Computed values

When the band of the O-H stretch of hydrogen-bonded OH bonded to Si (the lower in wavenumber of 2 such; one mode per cell) at the reacting site after the step O-Ru(C5H5)(CO)2* + H2O → O-Ru(OH)(CO)2* + CpH (earlier: RuCpEt(CO)2 binds at O-H and loses Et as C2H6) on α-cristobalite SiO2(101) with 4.9 single silanols per nm² (1.6 nm² cell) is calculated with r²SCAN+rVV10 (remark: the product may have lower forms), the ⟨d⟩ of the stretching bonds is 1.017 Å, the interatomic force constant along the bond axis, from the Cartesian Hessian is 26.7 eV/Å² and the dHB(H···O) is 1.50 Å.